Simulation summary

r2SCAN gives an O atom (bonded to 2 Ga and 1 Zn; 3.61 Å from the defect) at an O vacancy (charge +2; the missing O was bonded to 1 In, 2 Ga and 1 Zn; nearest metals Ga at 1.9 Å, Ga at 2.0 Å, Zn at 2.1 Å, In at 2.5 Å and Zn at 3.7 Å) in low-density a-InGaZnO$_{4}$ model with ρ = 5.24 g·cm⁻³ (remark: such values missed their lab check; a learned potential made the glass; includes a lasting rearrangement of the glass) a ¹⁷O C_Q of 3.99 MHz and an asymmetry parameter of the nuclear quadrupole interaction of 0.56. r2SCAN gives an O atom (bonded to 1 In and 2 Ga; 2.20 Å from the defect) at an O vacancy holding one H (charge +1; as H on metal; the missing O was bonded to 1 In, 2 Ga and 1 Zn; nearest metals Ga at 2.0 Å, Ga at 2.2 Å, Zn at 2.2 Å, In at 2.6 Å and Ga at 2.9 Å) in amorphous indium gallium zinc oxide with an atomic ratio of In:Ga:Zn = 2:3:1 (remark: such values missed their lab check; a learned potential made the glass; includes a lasting rearrangement of the glass) a ¹⁷O C_Q of 6.13 MHz and an asymmetry parameter of the nuclear quadrupole interaction of 0.14. r2SCAN predicts that an O atom (bonded to 4 In; 2.97 Å from the defect) at an O vacancy (charge 0; the missing O was bonded to 3 In; nearest metals In at 1.3 Å, In at 2.2 Å, In at 3.0 Å, Zn at 3.3 Å and In at 3.3 Å) in amorphous indium gallium zinc oxide with an atomic ratio of In:Ga:Zn = 5:1:6 (remark: such values missed their lab check; a learned potential made the glass; includes a lasting rearrangement of the glass) has a ¹⁷O C_Q of -1.64 MHz and an asymmetry parameter of the nuclear quadrupole interaction of 0.12. r2SCAN with semicore states predicts that an O atom (bonded to 3 In and 1 Zn at 2.05 to 2.38 Å) in amorphous In-Ga-Zn oxide (In:Ga:Zn = 4:2:3) (defect-free, quenched sample 4) (remark: such values missed their lab check; a learned potential made the glass) has a ¹⁷O C_Q of 2.17 MHz. r2SCAN gives an O atom (bonded to 2 In, 1 Ga and 1 Zn at 1.97 to 2.23 Å) in amorphous In-Ga-Zn oxide (In:Ga:Zn = 4:1:1) (defect-free, quenched sample 4) (remark: such values missed their lab check; a learned potential made the glass) a ¹⁷O C_Q of -2.29 MHz and an asymmetry parameter of the nuclear quadrupole interaction of 0.56. HSE06 on r2SCAN geometries predicts that an O atom (bonded to 1 In and 3 Zn; 3.54 Å from the defect) at interstitial H (charge -1; as a hydroxyl; nearest metals Zn at 2.4 Å, Zn at 2.6 Å, Zn at 2.6 Å, Ga at 2.7 Å and In at 2.7 Å) in amorphous indium gallium zinc oxide with an atomic ratio of In:Ga:Zn = 1:1:4 (remark: such values missed their lab check; a learned potential made the glass; the structure isn't a minimum in HSE06; it may ionize in a larger cell; metals trap two of the electrons, and in HSE06 such forms are almost never as stable as charge +1) has a ¹⁷O C_Q of -2.98 MHz. r2SCAN with semicore states predicts that an O atom (bonded to 4 Zn at 1.96 to 2.05 Å) in indium zinc oxide (amorphous, 1 In per 2 Zn) (defect-free, melt-quenched sample 1) (remark: such values missed their lab check; a learned potential made the glass) has a ¹⁷O C_Q of 1.93 MHz. r2SCAN with semicore states predicts that an O atom (bonded to 1 In and 2 Zn at 1.94 to 2.10 Å) in amorphous indium gallium zinc oxide with an atomic ratio of In:Ga:Zn = 1:3:2 (defect-free, melt-quenched sample 1) (remark: such values missed their lab check; a learned potential made the glass) has a ¹⁷O C_Q of 3.08 MHz. r2SCAN gives an O atom (neighbours In at 2.15 Å (which has 3 O), In at 2.17 Å (5 O), In at 2.19 Å (5 O), In at 2.37 Å (6 O); 2.45 Å from the defect) at an O vacancy (charge 0; the missing O was bonded to 3 In; nearest metals In at 1.5 Å, In at 1.9 Å, In at 2.6 Å, In at 3.0 Å and In at 3.5 Å) in amorphous indium gallium zinc oxide with an atomic ratio of In:Ga:Zn = 10:1:1 (remark: such values missed their lab check; a learned potential made the glass) a ¹⁷O C_Q of 1.69 MHz and an asymmetry parameter of the nuclear quadrupole interaction of 0.38. r2SCAN with semicore states predicts that an O atom (bonded to 2 In and 2 Zn at 1.94 to 2.33 Å) in indium zinc oxide (amorphous, 2 In per 1 Zn) (defect-free, melt-quenched sample 1) (remark: such values missed their lab check; a learned potential made the glass) has a ¹⁷O C_Q of 2.51 MHz. r2SCAN predicts that an O atom (bonded to 3 Ga; 2.66 Å from the defect) at an O vacancy (charge 0; the missing O was bonded to 3 Ga; nearest metals Ga at 1.5 Å, Ga at 1.7 Å, Ga at 2.0 Å, Ga at 2.8 Å and Ga at 3.1 Å) in amorphous Ga2O3 (remark: such values missed their lab check; a learned potential made the glass) has a ¹⁷O C_Q of 5.55 MHz and an asymmetry parameter of the nuclear quadrupole interaction of 0.43. HSE06 on r2SCAN geometries predicts that an O atom (bonded to 3 In; 3.44 Å from the defect) at an O vacancy (charge 0; the missing O was bonded to 1 In, 1 Ga and 1 Zn; nearest metals Ga at 1.5 Å, In at 1.9 Å, Zn at 2.5 Å, Ga at 3.4 Å and Zn at 3.5 Å) in amorphous indium gallium zinc oxide with an atomic ratio of In:Ga:Zn = 2:1:1 (remark: such values missed their lab check; a learned potential made the glass) has a ¹⁷O C_Q of 4.36 MHz. r2SCAN with semicore states predicts that an O atom (bonded to 3 In and 1 Zn at 1.95 to 2.26 Å) in amorphous indium gallium zinc oxide with an atomic ratio of In:Ga:Zn = 3:1:2 (defect-free, melt-quenched sample 2) (remark: such values missed their lab check; a learned potential made the glass) has a ¹⁷O C_Q of 2.72 MHz. r2SCAN with semicore states gives an O atom (bonded to 1 In, 2 Ga and 1 Zn at 1.89 to 2.29 Å) in amorphous In-Ga-Zn oxide (In:Ga:Zn = 1:1:2) (defect-free, quenched sample 1) (remark: such values missed their lab check; a learned potential made the glass) a ¹⁷O C_Q of -4.37 MHz. HSE06 on r2SCAN geometries predicts that an O atom (bonded to 1 In and 2 Ga; 3.63 Å from the defect) at interstitial H (charge -1; as a hydroxyl; nearest metals In at 2.7 Å, In at 2.7 Å, Ga at 2.9 Å, In at 3.0 Å and In at 3.0 Å) in indium gallium oxide (amorphous, 1 In per 1 Ga) (remark: such values missed their lab check; a learned potential made the glass; metals trap two of the electrons, and in HSE06 such forms are almost never as stable as charge +1) has a ¹⁷O C_Q of 6.03 MHz. r2SCAN gives an O atom (bonded to 4 In; 2.86 Å from the defect) at interstitial H (charge +1; as a hydroxyl; nearest metals Ga at 2.3 Å, In at 2.6 Å, In at 2.8 Å, In at 3.0 Å and In at 3.0 Å) in indium gallium oxide (amorphous, 3 In per 1 Ga) (remark: such values missed their lab check; a learned potential made the glass) a ¹⁷O C_Q of 3.41 MHz and an asymmetry parameter of the nuclear quadrupole interaction of 0.56.